ScTi3S6 (space group R-3), element: Ti by r2SCAN, initial state alone => average Ti 2p3/2 binding energy in the initial-state approximation 455.09 eV, initial-state ΔEB of Ti 2p3/2 (max − min over sites) 0.10 eV